Relaxed structures from a DFT study of these cases:
- an O vacancy with added 2 F near the interface of amorphous SiO2 on β-Ga2O3(-201)
- an O vacancy near the interface of amorphous SiO2 on β-Ga2O3(-201)

They can include metastable forms and reference structures, such as a clean host or a free molecule. Learned potentials proposed many of the starting structures, and made any amorphous part.

A periodic cell (F2Ga60O155Si33), relaxed in r2SCAN:
250
Lattice="10.5862 0 0 0.3246 10.5813 0 0 0 27.0751" pbc="T T T"
Ga 7.977 0.586 0.326
Ga 4.092 6.8 0.35
Ga 10.254 2.901 0.588
Ga 1.76 4.753 0.67
O 9.752 1.126 0.804
O 8.037 9.388 0.841
O 3.497 5.147 0.915
O 5.817 7.162 0.911
O 8.987 6.593 1.045
O 2.03 0.36 1.2
O 1.389 3.049 1.157
O 10.769 8.912 1.212
O 6.912 1.641 1.34
O 3.008 7.997 1.342
Ga 6.367 8.838 1.274
O 4.086 2.372 1.435
O 6.282 4.481 1.434
O 5.104 10.1 1.431
O 9.049 3.889 1.499
O 0.808 5.996 1.615
Ga 0.135 0.081 2.228
Ga 7.433 3.227 2.231
Ga 4.558 4.061 2.21
Ga 9.033 8.436 2.195
Ga 5.295 1.196 2.267
Ga 6.578 6.101 2.324
Ga 2.459 2.079 2.388
Ga 1.45 7.546 2.395
Ga 3.512 9.597 2.359
Ga 9.681 5.463 2.506
O 7.209 7.995 2.943
O 9.512 10.037 3.199
O 0.782 1.493 3.297
O 1.709 9.299 3.278
O 3.476 0.712 3.404
O 5.768 2.851 3.393
O 2.994 3.63 3.423
O 7.963 5.329 3.42
O 5.086 5.655 3.395
O 10.072 7.301 3.364
O 6.345 0.082 3.553
O 8.521 2.265 3.562
O 4.535 8.527 3.62
O 10.718 4.365 3.661
O 2.312 6.513 3.733
Ga 8.015 0.593 4.083
Ga 10.211 2.669 4.126
Ga 1.838 4.796 4.18
Ga 4.033 6.868 4.216
Ga 6.196 9.031 4.209
Ga 3.394 0.913 5.241
Ga 5.576 3.061 5.197
Ga 9.93 7.336 5.218
Ga 1.546 9.402 5.154
Ga 7.78 5.218 5.266
O 5.069 1.383 5.788
O 7.269 3.535 5.764
O 9.483 5.667 5.802
O 1.023 7.765 5.812
O 3.204 9.82 5.809
O 0.052 0.001 5.919
O 8.708 8.492 5.948
O 7.878 0.683 5.953
O 2.24 2.116 6.022
O 10.09 2.787 5.982
O 4.44 4.233 6.049
O 1.658 4.902 6.041
O 6.581 6.411 5.99
O 6.009 9.154 6.032
O 3.833 7.028 6.059
Ga 9.386 10.022 6.941
Ga 6.071 0.325 7.027
Ga 0.679 1.526 6.989
Ga 8.292 2.45 6.978
Ga 2.873 3.638 7.04
Ga 10.508 4.553 7.013
Ga 5.059 5.784 7.042
Ga 2.062 6.669 7.01
Ga 7.195 7.908 7.08
Ga 4.211 8.791 7.073
O 9.518 1.154 7.933
O 8.92 4.037 7.919
O 6.708 1.862 7.975
O 3.248 5.398 8.007
O 5.421 7.561 8.041
O 7.604 9.665 8.034
O 1.056 3.295 8.092
O 0.55 6.079 8.121
O 2.666 8.166 8.113
O 4.829 10.344 8.07
O 10.373 8.946 8.22
O 1.662 0.472 8.295
O 3.875 2.602 8.322
O 6.092 4.736 8.299
O 8.223 6.793 8.288
Ga 5.587 3.045 8.812
Ga 9.911 7.267 8.804
Ga 1.479 9.374 8.832
Ga 3.347 0.929 8.94
Ga 7.799 5.089 8.905
Ga 9.408 1.259 9.764
Ga 3.009 5.528 9.8
F 8.273 2.663 9.85
Ga 5.178 7.764 9.887
Ga 7.415 9.787 9.899
Ga 0.866 3.427 9.957
O 4.677 6.055 10.341
O 6.917 8.082 10.368
O 9.09 10.3 10.432
O 2.534 3.913 10.531
O 0.353 1.785 10.58
O 3.108 1.179 10.749
O 5.528 3.259 10.691
O 9.747 7.304 10.67
O 4.082 8.985 10.65
O 1.217 9.37 10.674
O 5.93 0.324 10.751
O 10.249 4.563 10.849
O 7.593 5.164 10.802
O 2.04 6.622 10.96
Ga 5.662 5.011 11.534
Ga 7.868 7.038 11.632
Ga 6.273 1.844 11.748
Ga 0.287 6.193 11.71
Ga 10.139 9.238 11.683
Ga 2.586 8.48 11.754
Ga 3.509 2.775 11.883
Ga 1.384 0.798 11.963
Ga 8.838 4.039 12.005
Ga 4.625 10.424 11.986
O 7.917 2.406 12.171
O 8.548 8.641 12.441
O 4.15 4.446 12.61
O 6.247 6.448 12.554
O 10.279 0.239 12.677
O 4.75 1.592 12.728
Ga 2.906 5.757 12.728
O 2.863 10.096 12.686
O 0.686 7.904 12.846
O 1.949 2.363 12.899
O 1.22 5.169 12.99
O 8.903 5.889 12.972
O 3.569 7.387 12.971
O 5.672 9.311 13.162
Ga 8.997 1.383 13.367
O 9.774 3.101 13.482
Ga 5.295 7.576 13.734
Ga 7.441 9.412 13.699
F 6.588 3.893 13.837
Ga 0.912 3.542 13.851
O 7.554 0.513 14.044
Si 8.472 6.551 14.491
O 7.331 7.708 14.523
Si 0.652 7.883 14.506
O 9.801 7.316 15.009
O 0.971 9.385 14.997
O 1.716 6.818 15.077
Si 6.997 4.011 15.386
O 7.99 5.291 15.405
O 4.783 7.256 15.431
O 1.049 4.155 15.529
O 9.485 0.547 15.729
O 7.71 2.616 15.75
Si 1.613 5.546 16.101
O 5.622 4.238 16.169
Si 0.673 10.473 16.156
O 1.391 1.135 16.309
Si 8.191 1.242 16.479
O 3.167 5.333 16.463
O 3.442 2.814 16.666
Si 4.876 8.004 16.814
O 6.963 0.294 16.942
Si 4.2 4.207 16.945
O 3.937 9.355 16.929
O 6.424 8.446 17.136
O 0.662 6.017 17.314
Si 2.257 1.997 17.4
O 0.658 9.608 17.506
O 8.932 1.708 17.841
Si 6.821 9.731 18.023
O 4.344 7.138 18.097
O 8.14 4.205 18.28
O 3.083 1.02 18.367
O 1.339 2.919 18.371
Si 3.88 10.075 18.394
O 4.515 4.526 18.512
Si 10.749 6.302 18.811
O 9.14 6.482 18.936
O 5.453 10.074 18.88
Si 8.494 2.77 18.951
Si 1.075 9.216 19.02
O 8.076 9.452 19.015
Si 4.906 6.005 19.085
O 6.511 6.203 19.053
Si 7.92 5.486 19.268
O 0.809 7.667 19.34
O 2.667 9.401 19.263
O 7.102 2.28 19.628
O 0.644 5.074 19.737
Si 0.695 3.462 19.764
O 9.775 2.88 19.936
O 10.598 10.102 19.897
Si 9.036 9.782 20.281
O 4.304 6.185 20.567
O 7.928 4.908 20.776
O 8.052 0.423 21.096
Si 6.923 1.569 21.075
O 1.539 3.064 21.067
O 5.424 0.981 21.226
O 9.13 8.533 21.312
O 3.281 10.366 21.763
Si 7.269 4.317 22.132
Si 4.39 5.669 22.102
Si 4.157 0.831 22.216
O 7.281 2.695 22.183
O 5.717 4.753 22.254
Si 2.356 3.363 22.426
O 3.549 2.292 22.476
O 3.043 4.825 22.451
O 0.898 8.811 22.577
Si 9.837 8.64 22.768
Si 2.163 9.815 22.86
O 4.52 6.932 23.099
O 8.212 4.891 23.3
O 1.175 0.596 23.394
O 9.24 9.986 23.467
O 4.755 0.323 23.63
O 9.356 7.319 23.577
O 1.358 3.154 23.72
O 3.097 9.208 24.028
Si 8.278 6.244 24.178
O 6.776 6.773 24.311
Si 0.816 1.785 24.397
Si 5.233 7.171 24.553
O 9.811 1.641 24.667
Si 4.41 9.912 24.699
Si 8.942 0.247 24.841
O 5.417 8.724 25.044
O 7.614 0.684 25.616
O 8.725 5.833 25.654
O 4.309 6.478 25.66
O 1.48 1.542 25.877
O 9.93 9.735 25.866
O 3.674 0.15 26.036
O 0.266 7.259 26.269
O 1.81 9.443 26.284
Si 2.186 0.28 26.636
Si 0.387 8.816 26.64
O 0.151 4.642 26.664
Si 9.837 6.07 26.771

A periodic cell (F2Ga60O155Si33, charge +1, net moment 1 μB), relaxed in HSE06:
250
Lattice="10.5862 0 0 0.3246 10.5813 0 0 0 27.0751" pbc="T T T"
Ga 8.004 0.607 0.327
Ga 4.109 6.828 0.387
Ga 10.281 2.924 0.604
Ga 1.776 4.782 0.68
O 9.77 1.156 0.82
O 3.51 5.175 0.935
O 5.835 7.191 0.936
O 8.062 9.418 0.869
O 9.007 6.602 1.053
O 2.044 0.386 1.203
O 1.419 3.071 1.152
O 10.784 8.93 1.238
Ga 6.393 8.863 1.272
O 6.947 1.657 1.357
O 3.029 8.027 1.374
O 4.116 2.398 1.459
O 9.082 3.9 1.529
O 6.308 4.501 1.452
O 5.136 10.124 1.458
O 0.834 6.015 1.645
Ga 0.152 0.115 2.24
Ga 7.459 3.244 2.232
Ga 4.58 4.089 2.214
Ga 9.05 8.473 2.227
Ga 5.327 1.224 2.268
Ga 6.603 6.123 2.328
Ga 2.482 2.111 2.394
Ga 1.465 7.58 2.407
Ga 3.529 9.634 2.366
Ga 9.706 5.485 2.505
O 7.228 8.032 2.954
O 9.535 10.074 3.224
O 0.794 1.533 3.304
O 1.722 9.336 3.301
O 3.493 0.744 3.419
O 5.801 2.88 3.409
O 3.007 3.665 3.42
O 7.988 5.363 3.427
O 5.104 5.691 3.388
O 10.08 7.321 3.384
O 6.366 0.13 3.589
O 8.535 2.302 3.605
O 4.547 8.569 3.635
O 0.138 4.401 3.699
O 2.324 6.549 3.75
Ga 8.04 0.625 4.106
Ga 10.23 2.701 4.147
Ga 1.854 4.83 4.17
Ga 4.049 6.903 4.195
Ga 6.21 9.069 4.197
Ga 3.441 0.934 5.25
Ga 5.628 3.077 5.206
Ga 9.962 7.336 5.234
Ga 1.572 9.434 5.174
Ga 7.809 5.225 5.253
O 5.111 1.415 5.833
O 7.304 3.561 5.827
O 1.05 7.789 5.82
O 3.234 9.85 5.83
O 9.49 5.674 5.862
O 0.096 0.032 5.989
O 7.925 0.715 5.994
O 2.278 2.122 6.041
O 10.107 2.807 6.019
O 4.474 4.252 6.024
O 1.687 4.918 6.039
O 6.623 6.422 5.98
O 3.871 7.049 6.044
O 8.764 8.521 5.955
O 6.052 9.178 6.025
Ga 6.135 0.354 7.044
Ga 0.72 1.554 7.031
Ga 8.339 2.455 7.018
Ga 2.912 3.666 7.001
Ga 10.529 4.55 7.038
Ga 5.085 5.804 6.998
Ga 2.099 6.681 6.993
Ga 7.236 7.936 7.028
Ga 9.43 10.043 6.976
Ga 4.259 8.804 7.058
O 9.543 1.208 8.044
O 3.287 5.423 7.992
O 5.471 7.568 8.017
O 7.652 9.68 8.026
O 6.793 1.873 8.082
O 1.098 3.302 8.075
O 8.972 3.97 8.088
O 0.588 6.08 8.113
O 2.717 8.176 8.098
O 4.899 10.353 8.072
O 8.273 6.845 8.246
O 10.443 8.954 8.21
O 1.735 0.49 8.326
O 3.917 2.637 8.296
O 6.104 4.751 8.26
Ga 5.616 3.072 8.816
Ga 7.798 5.167 8.812
Ga 9.967 7.281 8.774
Ga 1.542 9.384 8.817
Ga 3.428 0.961 8.882
Ga 3.091 5.547 9.783
Ga 9.434 1.277 9.893
Ga 0.917 3.416 9.918
Ga 5.258 7.7 9.853
Ga 7.504 9.762 9.876
O 4.764 6.011 10.351
O 6.966 8.083 10.369
O 9.205 10.203 10.368
O 0.51 1.738 10.537
O 2.583 3.919 10.458
O 9.815 7.3 10.64
O 4.151 8.925 10.605
O 3.356 1.2 10.742
O 5.573 3.183 10.69
O 7.649 5.22 10.683
O 1.305 9.329 10.663
O 6.047 0.291 10.803
O 10.338 4.561 10.817
O 8.317 2.349 10.903
O 2.113 6.611 10.974
Ga 5.78 4.941 11.567
Ga 7.928 7.009 11.582
Ga 10.222 9.18 11.627
Ga 6.665 1.821 11.703
Ga 0.321 6.188 11.701
Ga 2.661 8.463 11.735
Ga 3.551 2.868 11.756
Ga 8.837 3.988 11.79
Ga 4.707 10.348 11.811
Ga 1.462 0.802 11.958
O 8.615 8.643 12.401
O 4.17 4.465 12.532
O 4.882 1.624 12.605
O 6.306 6.436 12.555
O 2.963 10.116 12.605
O 10.392 0.184 12.667
F 7.159 3.609 12.657
Ga 2.953 5.782 12.699
O 2.022 2.385 12.843
O 8.928 5.914 12.907
O 0.673 7.879 12.854
O 1.268 5.175 12.964
O 3.61 7.405 12.995
O 5.646 9.351 13.14
O 7.508 0.754 13.28
O 9.746 3.011 13.287
Ga 7.422 9.502 13.443
Ga 9.234 1.269 13.535
Ga 0.895 3.548 13.741
Ga 5.358 7.576 13.747
F 5.676 3.668 14.414
Si 8.36 6.544 14.386
O 7.327 7.824 14.431
Si 0.54 7.843 14.505
O 9.707 7.224 14.992
O 0.767 9.382 14.99
O 1.632 6.833 15.108
O 7.687 5.275 15.182
O 1.004 4.129 15.434
O 4.838 7.19 15.434
O 9.329 0.682 15.528
Si 6.697 4.042 15.553
O 7.543 2.659 15.77
Si 1.51 5.517 16.076
Si 0.553 10.538 16.087
O 1.254 1.213 16.195
Si 8.099 1.348 16.518
O 3.051 5.349 16.515
O 3.388 2.865 16.694
O 5.633 4.376 16.709
Si 4.87 7.958 16.81
O 6.955 0.288 16.909
O 3.896 9.288 16.859
Si 4.065 4.267 17.134
O 6.402 8.448 17.145
O 0.47 5.91 17.24
Si 2.159 2.026 17.33
O 0.473 9.779 17.477
O 8.95 1.743 17.805
Si 6.757 9.747 18.022
O 4.33 7.139 18.112
O 2.949 0.967 18.215
O 1.272 2.93 18.337
O 8.135 4.183 18.307
Si 3.787 10.044 18.299
O 4.167 4.584 18.727
Si 10.613 6.292 18.733
O 5.355 10.114 18.799
O 9.013 6.491 18.922
Si 0.955 9.251 18.947
Si 8.502 2.76 18.98
O 6.392 6.076 19.119
O 0.687 7.688 19.137
O 7.976 9.505 19.058
Si 4.779 6.029 19.183
O 2.554 9.394 19.158
Si 7.842 5.451 19.296
O 7.123 2.215 19.623
Si 0.671 3.496 19.745
O 0.546 5.102 19.686
O 9.782 2.846 19.949
O 10.513 10.089 19.891
Si 8.964 9.776 20.321
O 4.232 6.338 20.657
O 7.929 4.87 20.794
O 1.543 3.148 21.032
Si 6.886 1.553 21.092
O 8.013 0.409 21.168
O 5.39 0.957 21.196
O 9.095 8.518 21.328
O 3.258 10.339 21.74
Si 7.223 4.32 22.144
Si 4.356 5.718 22.149
Si 4.12 0.821 22.187
O 7.198 2.701 22.181
O 5.686 4.8 22.216
O 3.518 2.288 22.408
Si 2.346 3.38 22.411
O 3.036 4.837 22.488
O 0.883 8.796 22.566
Si 9.828 8.612 22.776
Si 2.148 9.801 22.85
O 4.511 6.949 23.167
O 8.153 4.881 23.323
O 1.165 0.589 23.368
O 9.236 9.942 23.498
O 4.712 0.346 23.611
O 9.359 7.279 23.565
O 1.348 3.14 23.693
O 3.08 9.22 24.03
Si 8.269 6.235 24.192
Si 0.808 1.772 24.373
O 6.787 6.807 24.351
O 9.805 1.628 24.636
Si 5.247 7.202 24.596
Si 4.391 9.934 24.691
Si 8.944 0.239 24.845
O 5.415 8.765 25.045
O 7.625 0.689 25.624
O 8.738 5.823 25.659
O 4.332 6.516 25.707
O 1.465 1.536 25.858
O 9.943 9.763 25.899
O 3.666 0.169 26.031
O 0.261 7.28 26.284
O 1.818 9.448 26.311
Si 2.182 0.294 26.636
O 0.166 4.667 26.688
Si 0.392 8.832 26.663
Si 9.841 6.084 26.776

A periodic cell (F2Ga60O155Si33), relaxed in HSE06:
250
Lattice="10.5862 0 0 0.3246 10.5813 0 0 0 27.0751" pbc="T T T"
Ga 8.004 0.596 0.335
Ga 4.107 6.82 0.389
Ga 10.28 2.913 0.608
Ga 1.777 4.77 0.683
O 9.771 1.144 0.819
O 3.511 5.162 0.927
O 5.836 7.182 0.93
O 8.059 9.406 0.866
O 1.42 3.058 1.149
O 9.005 6.594 1.053
O 2.041 0.373 1.208
O 10.781 8.919 1.235
Ga 6.392 8.853 1.284
O 6.942 1.65 1.353
O 6.308 4.489 1.445
O 3.025 8.018 1.371
O 4.114 2.385 1.455
O 9.078 3.895 1.52
O 5.131 10.113 1.455
O 0.829 6.013 1.628
Ga 0.155 0.101 2.244
Ga 7.457 3.235 2.234
Ga 4.58 4.077 2.213
Ga 9.051 8.459 2.227
Ga 5.324 1.212 2.272
Ga 6.603 6.11 2.323
Ga 2.482 2.099 2.397
Ga 1.465 7.566 2.412
Ga 3.53 9.621 2.376
Ga 9.706 5.476 2.509
O 7.23 8.017 2.95
O 9.534 10.062 3.214
O 0.795 1.523 3.299
O 1.721 9.322 3.299
O 3.496 0.732 3.419
O 5.8 2.869 3.405
O 3.007 3.655 3.412
O 7.987 5.348 3.421
O 5.104 5.678 3.378
O 10.084 7.307 3.382
O 6.373 0.108 3.571
O 8.543 2.286 3.589
O 4.557 8.546 3.623
O 0.149 4.384 3.681
O 2.333 6.526 3.735
Ga 8.041 0.613 4.103
Ga 10.233 2.69 4.148
Ga 1.86 4.814 4.184
Ga 4.054 6.885 4.202
Ga 6.215 9.054 4.202
Ga 5.621 3.071 5.205
Ga 9.963 7.321 5.241
Ga 1.567 9.422 5.18
Ga 3.44 0.922 5.258
Ga 7.804 5.223 5.254
O 5.119 1.401 5.814
O 7.307 3.55 5.8
O 9.495 5.651 5.845
O 1.056 7.769 5.805
O 3.238 9.829 5.807
O 8.755 8.511 5.931
O 0.081 0.028 5.963
O 7.923 0.707 5.978
O 2.273 2.118 6.022
O 10.108 2.8 6.013
O 4.465 4.246 6.014
O 1.689 4.907 6.041
O 6.614 6.423 5.962
O 3.87 7.033 6.043
O 6.048 9.17 6.021
Ga 0.718 1.545 7.022
Ga 8.333 2.449 7
Ga 2.911 3.652 7.016
Ga 5.082 5.797 7.004
Ga 2.1 6.666 7.008
Ga 7.23 7.931 7.031
Ga 9.419 10.031 6.966
Ga 6.125 0.346 7.054
Ga 10.529 4.54 7.054
Ga 4.256 8.796 7.065
O 9.526 1.203 8.023
O 3.291 5.405 8.003
O 5.473 7.562 8.018
O 7.654 9.671 8.011
O 4.877 10.355 8.046
O 6.801 1.868 8.062
O 1.109 3.296 8.076
O 8.964 3.953 8.084
O 0.579 6.077 8.096
O 2.715 8.169 8.078
O 6.12 4.734 8.22
O 8.288 6.828 8.209
O 10.448 8.937 8.178
O 1.72 0.466 8.274
O 3.929 2.607 8.278
Ga 5.621 3.06 8.809
Ga 7.798 5.165 8.809
Ga 9.965 7.277 8.778
Ga 1.54 9.371 8.808
Ga 3.4 0.943 8.897
Ga 3.148 5.48 9.814
Ga 9.424 1.26 9.864
Ga 0.959 3.405 9.943
Ga 5.28 7.701 9.874
Ga 7.509 9.759 9.881
O 4.818 5.989 10.331
O 7.013 8.054 10.326
O 9.233 10.169 10.33
O 0.476 1.741 10.508
O 2.632 3.863 10.487
O 5.662 3.203 10.647
O 9.849 7.296 10.636
O 4.205 8.939 10.624
O 1.344 9.289 10.644
O 6.04 0.295 10.726
O 3.191 1.149 10.708
O 7.69 5.228 10.668
O 10.358 4.573 10.791
O 2.165 6.587 10.963
O 8.397 2.208 11.147
Ga 5.802 4.919 11.582
Ga 7.932 7.026 11.602
Ga 10.256 9.14 11.614
Ga 0.392 6.181 11.672
Ga 2.734 8.455 11.725
Ga 6.493 1.796 11.778
Ga 8.848 4.097 11.837
Ga 1.52 0.766 11.887
Ga 3.605 2.757 11.871
Ga 4.725 10.442 11.904
O 8.63 8.645 12.393
O 4.197 4.44 12.529
O 6.316 6.446 12.537
O 10.421 0.168 12.581
O 4.854 1.587 12.642
F 7.146 3.686 12.641
O 2.974 10.078 12.635
Ga 2.983 5.749 12.722
O 1.991 2.349 12.848
O 0.68 7.841 12.848
Ga 9.152 1.399 12.892
O 8.916 5.902 12.915
O 1.293 5.151 12.96
O 3.637 7.376 12.997
O 5.698 9.331 13.142
O 7.507 0.742 13.273
O 9.744 3.089 13.258
Ga 7.468 9.505 13.484
Ga 5.382 7.579 13.746
Ga 0.899 3.522 13.752
F 5.714 3.671 14.432
Si 8.375 6.511 14.415
O 7.361 7.801 14.447
Si 0.559 7.816 14.503
O 9.74 7.167 15.003
O 0.777 9.347 14.98
O 1.66 6.808 15.105
O 7.705 5.248 15.222
O 0.995 4.121 15.441
O 4.853 7.194 15.434
Si 6.728 3.991 15.586
O 9.27 0.494 15.69
O 7.576 2.623 15.815
Si 1.536 5.497 16.076
Si 0.499 10.472 16.111
O 1.208 1.157 16.247
Si 8.108 1.282 16.547
O 3.084 5.299 16.487
O 3.357 2.812 16.735
O 5.643 4.302 16.74
Si 4.87 7.947 16.817
O 3.892 9.272 16.89
O 6.88 0.314 16.974
Si 4.068 4.207 17.138
O 6.396 8.437 17.174
O 0.534 5.909 17.272
Si 2.121 1.968 17.357
O 0.549 9.645 17.481
O 8.916 1.696 17.87
Si 6.734 9.743 18.049
O 4.323 7.105 18.104
O 2.912 0.925 18.269
O 8.15 4.17 18.321
Si 3.776 10.009 18.338
O 1.242 2.885 18.367
O 4.156 4.555 18.732
Si 10.63 6.264 18.755
O 9.025 6.477 18.915
O 5.337 10.076 18.854
Si 8.482 2.743 19.002
Si 0.979 9.19 18.971
O 6.394 6.053 19.109
O 7.965 9.489 19.076
Si 4.781 5.999 19.169
O 0.702 7.637 19.233
O 2.575 9.332 19.218
Si 7.85 5.443 19.293
O 7.086 2.253 19.66
O 0.526 5.06 19.71
Si 0.644 3.455 19.765
O 10.525 10.061 19.883
O 9.751 2.825 19.993
Si 8.974 9.775 20.311
O 4.249 6.314 20.652
O 7.926 4.883 20.804
Si 6.897 1.555 21.111
O 1.524 3.117 21.056
O 8.04 0.425 21.154
O 5.411 0.938 21.233
O 9.087 8.526 21.338
O 3.264 10.336 21.756
Si 4.362 5.703 22.144
Si 4.127 0.816 22.201
O 7.214 2.696 22.21
Si 7.232 4.316 22.15
O 5.691 4.784 22.238
O 3.526 2.286 22.411
Si 2.347 3.37 22.414
O 3.036 4.827 22.483
O 0.881 8.796 22.579
Si 9.822 8.619 22.779
Si 2.148 9.797 22.857
O 4.51 6.936 23.163
O 8.164 4.882 23.328
O 1.168 0.585 23.377
O 9.235 9.953 23.5
O 4.703 0.351 23.636
O 9.351 7.291 23.577
O 1.362 3.136 23.711
O 3.078 9.211 24.037
Si 8.271 6.233 24.198
Si 0.817 1.768 24.384
O 6.783 6.79 24.361
Si 5.243 7.191 24.593
O 9.815 1.628 24.653
Si 4.389 9.922 24.7
Si 8.948 0.241 24.851
O 5.419 8.753 25.037
O 7.629 0.691 25.63
O 8.742 5.818 25.663
O 4.322 6.513 25.706
O 1.478 1.526 25.864
O 9.94 9.753 25.897
O 3.669 0.145 26.048
O 0.261 7.272 26.28
O 1.814 9.44 26.309
Si 2.184 0.279 26.645
O 0.169 4.656 26.684
Si 0.389 8.822 26.663
Si 9.847 6.074 26.782
